crystal	space group	system	method	remark	E_form [eV/atom]	observed
C2SiTa	P3m1	ordering with P3m1 symmetry, 12% of pairs unlike	PBE	doubtful: it includes the strain energy of another functional's geometry	-0.05	-
magnesium cadmium zinc selenide (Mg2CdZnSe4)	Pm	-	LDA	doubtful: it includes the strain energy of another functional's geometry	-0.90	-
HfV3N4	Pm-3m	-	PBEsol	-	-1.25	-
bismuth tantalate (BiTaO4)	Cmmm	-	SevenNet-0 (machine-learned potential)	-	-2.15	-
yttrium scandium indium nitride (Y4Sc3InN8)	P2/m	-	AM05	doubtful: it includes the strain energy of another functional's geometry	-1.76	-
rutile stannic oxide	-	-	LAK	-	-2.04	formation enthalpy = -577.6 kJ/mol (298 K)
C6GeSi7	R3m	-	PBEsol	doubtful: it includes the strain energy of another functional's geometry	-0.09	-
SnSi5C4Ge2	Pmm2	-	PBE	-	0.32	-
ScGa2AlN4	Cm	-	PBE	-	-0.72	-
Ru2PtNi2Si10	R3m	-	SCAN	doubtful: it includes the strain energy of another functional's geometry	-0.40	-
CuAu-type NiPt	-	-	PBEsol	doubtful: it includes the strain energy of another functional's geometry	-0.07	Pt0.5Ni0.5 (alloy, Fm-3m): formation enthalpy = -9.264 kJ/mol (298 K, solid solution, from solid Pt and Ni)
Li6MgO4	P63mc	-	MACE-MPA-0 (machine-learned potential)	-	-1.95	-